3R-MoTe2 in R3m, Fe substituting for Mo, 14.3% Fe by rev-vdW-DF2 => total magnetic moment per cell 2 μB, largest local spin magnetic moment μ_spin 1.730 μB
trigonal Cl6 Cu1 Li5 in P3m1, trigonal, neutral missing Cl atom (site 4 of 6), supercell size: 36 atoms by PBE+U => total magnetic moment per cell 1.001 μB, largest local spin magnetic moment μ_spin 0.133 μB
orthorhombic O4 Ti1 V1 in Cmmm, orthorhombic, Ga at the Ti position, on 1 of 4 sublattice sites by GGA-PBE => total magnetic moment per cell 3 μB, largest local spin magnetic moment μ_spin 0.791 μB
orthorhombic Ga2 Ge1 Mg1 N4 in Pmm2, orthorhombic, Bi at the Ge position, (001) biaxial strain ε∥ = +2% (ordered-cell indexing), 1 of 4 sublattice sites by GGA-PBE => total magnetic moment per cell 0.926 μB, largest local spin magnetic moment μ_spin 0.204 μB
monoclinic Ge2 O8 Si1 Sn1 in C2, monoclinic, Sb at the Ge position, on 1 of 4 sublattice sites by GGA-PBEsol => total magnetic moment per cell 1 μB, largest local spin magnetic moment μ_spin 0.216 μB
trigonal F6 K2 Ti1 in P-3m1, trigonal, Ca at the K position, on 1 of 6 sublattice sites by RPBE => total magnetic moment per cell 0.999 μB, largest local spin magnetic moment μ_spin 0.313 μB
monoclinic Al2 C1 S1 in Cm, monoclinic, neutral missing Al atom (3-fold site), 32-atom supercell, -1.6% in-plane biaxial strain, (11-20)-oriented in the ordered crystal's frame by LDA => total magnetic moment per cell 0.999 μB, largest local spin magnetic moment μ_spin 0.143 μB
HfZrGe2O8 in I-4, neutral Ge vacancy (site 1 of 2), 24-atom cell by GGA-PBEsol => total magnetic moment per cell 4 μB, largest local spin magnetic moment μ_spin 0.633 μB